Calculated properties

| crystal | symmetry | case | method | result |
|---|---|---|---|---|
| Zr<sub>3</sub>CN | R-3 | uniaxially strained by +1.6% along [0001], zero transverse strain | r2SCAN meta-GGA | density of states within about 0.2 eV of the Fermi level 0.684 states/eV per atom; energy relative to the unstrained cell 4.047 meV/atom; uniaxial stress, positive in tension 5.445 GPa |
| B<sub>2</sub>Al<sub>2</sub>Sb<sub>3</sub>As | R3m | - | PET-OMAD-S (machine-learned potential) | shear modulus (Hill average) 28.79 GPa; Young's modulus (Hill average) 75.66 GPa; elastic constant C11 96.65 GPa; elastic constant C12 45.01 GPa; elastic constant C13 44.91 GPa; elastic constant C33 162.9 GPa |
| gallium aluminum phosphide GaAl<sub>2</sub>P<sub>3</sub> | P3m1 | biaxial ε<sub>∥</sub> = -1%, (11-20) plane | DFT (PBEsol) | electron effective mass 0.34 m_e |
| Au6InSn | P4/mmm | - | DFT (PBE) | formation energy -0.06 eV/atom |
| WS3 | P6/mmm | at 4 GPa | DFT (PBEsol) | lattice constant a 8.872 Å; lattice constant c 4.574 Å; density 4.474 g/cm³; mean distance to the nearest neighbour 2.294 Å; shortest distance from S to its first shell of neighbours 2.287 Å; longest distance from S to its first shell of neighbours 2.301 Å |
| ordered AlP<sub>0.5</sub>As<sub>0.5</sub> | R3m | - | PET-OMat-S+D3(BJ) (machine-learned potential) | formation energy -0.49 eV/atom |
| ordered WS<sub>1.25</sub>Se<sub>0.75</sub> | Pm | biaxial ε<sub>∥</sub> = +0.5%, (001) plane | r2SCAN meta-GGA | electron effective mass 0.43 m_e |
| W<sub>2</sub>RuPt intermetallic | Pmm2 | - | r2SCAN meta-GGA | density of states within about 0.2 eV of the Fermi level 0.733 states/eV per atom; mean Fermi velocity 4.411 10⁵ m/s |